DFT results

Task: estimate the r²SCAN+U+rVV10 result for KMoCl6 [Cm].
Answer: electron effective mass for density of states calculations 2.6 m₀, CB effective density of states at 300 K 1.1e+20 cm⁻³, ΔE to next CB (same spin) 0.12 eV, hole effective mass m$_{p}$* 25 m₀, density-of-states mass m$_{d}$* for holes 12 m₀ and N$_{v}$ at 300 K 1e+21 cm⁻³

Q: What does r2SCAN give for Ni$_{4}$Sn [Imma]?
A: The ρλ product along the least favorable axis is 15.0 ×10⁻¹⁶ Ω m² and the spin polarisation of the current is 53 %.

Task: estimate the r²SCAN shifted to the HSE06 gap result for Ag3CuS2 [I41/a].
Answer: theoretical absorption onset relative to the band gap 0.18 eV, direct optical absorption onset E$_{onset}$ at 10 μm⁻¹ 2.63 eV, α$_{direct}$ at λ = 589 nm 0.62 per μm and maximum theoretical PV efficiency for a 0.5-micrometer-thick absorber (direct absorption only) 18.0 %

Q: What does r2SCAN give for LiYbAlCl$_{6}$ [P$\bar{3}$1c]?
A: The Cl 3p orbital occupancy per atom is 5.5 and the centroid of the occupied Cl 3p PDOS (E$_{VBM}$ = 0) is -5.91 eV.

Q: What does r2SCAN give for NiB$_{4}$ [Cm]?
A: The nickel electric field gradient (V$_{zz}$) is 5.50 ×10²¹ V/m², the electric field gradient asymmetry η at the nickel nucleus is 0.72, the unsigned quadrupole coupling constant (QCC) of Ni is 21.5 MHz and the highest NQR transition frequency for Ni is 11.7 MHz.

Q: What does r²SCAN+rVV10 give for SmDyNBrCl$_{2}$ [C2/m]?
A: The electron effective mass for density of states calculations is 1.6 m₀, the CB effective density of states at 300 K is 5.3e+19 cm⁻³, the energy difference between the first and second conduction bands is 1.42 eV, the hole effective mass m$_{p}$* is 2.2 m₀, the density-of-states mass m$_{d}$* for holes is 7.4 m₀ and the N$_{v}$ at 300 K is 5.1e+20 cm⁻³.

Q: What does r2SCAN give for YNi$_{3}$Zn$_{9}$ [C2/m]?
A: The single-crystal elastic constant C46 is -0.4 GPa.

Task: estimate the r2SCAN result for K$_{3}$PbIrO$_{6}$ [R$\bar{3}$c].
Answer: mean atomic volume 16.3 Å³/atom

Task: estimate the r2SCAN result for Ag$_{3}$CuF$_{6}$ [P2$_{1}$/c].
Answer: single-crystal elastic constant C44 13.5 GPa, single-crystal elastic constant C55 10.3 GPa, single-crystal elastic constant C66 14.6 GPa, single-crystal elastic constant C15 1.3 GPa, single-crystal elastic constant C25 -2.1 GPa and single-crystal elastic constant C35 10.8 GPa

Q: What does r2SCAN give for gallium oxide (Ga$_{2}$O$_{3}$) [R3m]?
A: The electron effective mass for density of states calculations is 0.25 m₀, the CB effective density of states at 300 K is 3.1e+18 cm⁻³, the energy difference between the first and second conduction bands is 3.57 eV, the hole effective mass m$_{p}$* is 1.3 m₀, the density-of-states mass m$_{d}$* for holes is 2.2 m₀ and the N$_{v}$ at 300 K is 8.5e+19 cm⁻³.

Task: estimate the r2SCAN result for Sc$_{2}$TiNiIr$_{2}$Al$_{3}$ [Amm2].
Answer: reflectance at a wavelength of 450 nm 53 %, reflectance at a wavelength of 550 nm 51 %, reflectance at a wavelength of 633 nm 54 % and reflectance at a wavelength of 650 nm 55 %

Task: estimate the r2SCAN result for copper metavanadate (CuV$_{2}$O$_{6}$) [P$\bar{1}$].
Answer: copper electric field gradient (V$_{zz}$) -11.6 ×10²¹ V/m², electric field gradient asymmetry η at the copper nucleus 0.15, unsigned quadrupole coupling constant (QCC) of Cu 61.5 MHz, highest NQR transition frequency for Cu 30.9 MHz, vanadium electric field gradient (V$_{zz}$) -2.07 ×10²¹ V/m² and electric field gradient asymmetry η at the vanadium nucleus 0.60

Task: estimate the r²SCAN+rVV10 result for CdInSbTe [R3m].
Answer: K/μ 2.45, v$_{l}$ 3.45 km/s, v$_{t}$ 1.78 km/s, average elastic wave velocity v$_{m}$ 1.99 km/s, T$_{D}$ 181 K and lower limit of lattice thermal conductivity 0.37 W/(m K)

Q: What does r2SCAN give for Ti2GaC [R3m]?
A: The gallium electric field gradient (V$_{zz}$) is -15.0 ×10²¹ V/m², the electric field gradient asymmetry η at the gallium nucleus is 0.00, the unsigned quadrupole coupling constant (QCC) of Ga is 62.2 MHz, the highest NQR transition frequency for Ga is 31.1 MHz, the carbon electric field gradient (V$_{zz}$) is 0.38 ×10²¹ V/m² and the electric field gradient asymmetry η at the carbon nucleus is 0.00.

Q: What does r2SCAN give for Sc2PtAl8 [P4/mmm]?
A: The shear elastic modulus is 70.6 GPa, the Young's modulus is 172 GPa, the Poisson ratio (ν) is 0.22, the D$_{calc}$ is 4.40 g/cc, the bulk modulus B is 103 GPa and the universal anisotropic index is 0.16.

Task: estimate the r2SCAN result for HfTi2Ir2In3 [Amm2].
Answer: optical absorption per unit volume of a small spherical particle in water between 400 and 700 nm 12 μm²/μm³ and optical absorption per unit volume of a small spherical particle in water between 700 and 1350 nm 3.3 μm²/μm³